Simulation summary

formula & method & shortest distance to an Mo atom at the most stable adsorption site [Å] & Δz from the clean surface's topmost atom, at the most stable binding site [Å] & atoms-in-molecules (AIM) charge at the lowest-energy site [e] & Hirshfeld spin moment (absolute value) of the adsorbed atom at its global-minimum adsorption site [μB] \\
\hline
single ruthenium atom on the (110) face of molybdenum & r²SCAN+rVV10 & 2.37 & 1.79 & -0.62 & 0.00 \\